Simulation summary

MgZnO2 (Pmc2₁) with 12.5% W substitution for Mg (2.6×10²¹ cm⁻³), neutral dopants arranged periodically in an ordered alloy, fixed undoped r2SCAN cell, without spin-orbit interaction
functional: TASK on r²SCAN geometries
remark: not checked against measurements; the host is distorted throughout the cell
mean energy of the majority-spin W d level in the conduction band (above the valence band edge): 5.40 eV
bottom of the majority-spin W d level in the conduction band (above the valence band edge): 4.81 eV
top of the majority-spin W d level in the conduction band (above the valence band edge): 7.10 eV
filling of the majority-spin W d level in the conduction band: 0.0 %
share on W of the majority-spin W d level in the conduction band: 54 %